DFT results

MnInAlTe4 (I-4) by r2SCAN+rVV10 → energy offset ΔE to the next same-spin valence band 0.06 eV
Li2MgO4Si (P21/c) by DFT (r2SCAN) → principal component of the electric field gradient at the magnesium site 1.18 ×10²¹ V/m², Mg-site field-gradient asymmetry parameter 0.53, Mg quadrupolar coupling constant CQ (absolute value) 5.68 MHz, highest-frequency Mg NQR line 1.62 MHz, principal component of the electric field gradient at the silicon site -0.46 ×10²¹ V/m², Si-site field-gradient asymmetry parameter 0.53
C26H22CuN4O10 (P-1) by hybrid DFT (HSE06) → largest sphere-integrated Cu moment magnitude 0.75 μ_B
PtTi4S8 (C2/m) by DFT (r2SCAN) → V/N 18.2 Å³/atom
AlCu2Se2Te (Cmc21) by DFT (r2SCAN) → Fermi-level DOS projected onto Cu 3d orbitals (per eV per Cu atom) 0.59, Fermi-level DOS projected onto Al 3p orbitals (per eV per Al atom) 0.060, Fermi-level DOS projected onto Te 5s orbitals (per eV per Te atom) 0.009, Fermi-level DOS projected onto Te 5p orbitals (per eV per Te atom) 0.52, Fermi-level DOS projected onto Se 4p orbitals (per eV per Se atom) 0.63
AlPSe (C2/m) by r2SCAN+rVV10 → ⟨V_Bader⟩(Al) 6.2 Å^3, ⟨V_Bader⟩(P) 28.5 Å^3, ⟨V_Bader⟩(Se) 36.5 Å^3
O6PdSr2U (C2/m) by hybrid DFT (HSE06) → theoretical bandgap energy 2.81 eV
Cr3Se2S2 (C2/m) by DFT (r2SCAN) → logarithmic derivative of the magnetic moment with respect to volume 0.36, inverse volume compressibility 78.8 GPa
Ru3Sn5Y2 (Ibam) by DFT (r2SCAN) → C_abs/V of a small sphere in water (400–700 nm) 11 μm²/μm³, C_abs/V of a small sphere in water (700–1350 nm) 4.7 μm²/μm³
Cl6PaTl2 (P21/c) by r2SCAN+rVV10 → electron band mass 29.00 m₀
Pd2YZn10 (Fmmm) by DFT (r2SCAN) → unscreened Drude ħω_p 5.51 eV, minimum Drude plasma frequency over polarization directions 5.33 eV, lowest plasmon energy 12.20 eV, Q_LSP (−ε′/ε″) at 633 nm 1.0, solar absorptance at zero transmittance 27 %, luminous transmittance of a 10 nm thick film 32 %
C11H10BrF3N2O3S (P-1) by hybrid DFT (HSE06) → theoretical Eg^dir 5.07 eV, theoretical band gap with SOC 5.04 eV
Ag3Ca4Sn (R-3m) by DFT (r2SCAN) → average Bader charge of Ca 1.34 e, average Bader charge of Ag -1.20 e, average Bader charge of Sn -1.78 e
GaRhSrZn (R3m) by DFT (r2SCAN) → shortest Rh–Ga distance 2.51 Å, shortest Rh–Zn distance 2.61 Å, shortest Sr–Rh distance 3.08 Å
Ba4YMo3O12 (Immm) by r2SCAN+U shifted to the HSE06 gap → refractive index n along [100] at λ = 589 nm 3.57, refractive index nb at 589 nm 2.50, refractive index for 589 nm light polarised parallel to the c-axis 2.10
BaF7FeZn (P21/c) by hybrid DFT (HSE06) → theoretical Eg^dir 5.09 eV